At the ωB97M-V//r2SCAN+rVV10 level, O2 on SH/H-terminated Ge(100)-(2×1), one of each per dimer, with the SH groups all on one side of the dimer row (coverage 0.78 per nm², reacted: 2 of its O on 1 Ge, inserted into a surface bond, and in the surface 1 Ge-Ge bond opened) (remark: not checked against measurements; other products may be lower) shows a ΔE_ads, reactive, from the gas phase (exothermic < 0) of -1.63 eV.
At the ωB97M-V//r2SCAN+rVV10 level, SiMe3(NHSiMe3) adsorbed on bare β-Si3N4(0001) (coverage 0.67 per nm², reacted: split into Si2C5H16N (on N and Si) and CH3 (on Si), 1 Si-C bond opened) (remark: not checked against measurements; the surface is metastable, as it has a lower form; other products may be lower) shows a ΔE_ads, reactive, from the gas phase (exothermic < 0) of -5.72 eV.